Simulation summary

formula	space group	theory	remark	maximum zone-center phonon frequency (no LO-TO splitting) [cm-1]
CsLiS	R-3m, rhombohedral	DFT-PBEsol	without LO-TO splitting	423
BaCu3O4	Cmmm	DFT-PBEsol	without LO-TO splitting	558